Formula	Symmetry	Functional	Remark	ΔE_mix vs. P4/nmm AuAl and P4/nmm AgAl [meV per atom]
Al4Au3Ag	I4mm	DFT (r2SCAN)	doubtful: the cell and its end members may not have kept one structure	9.848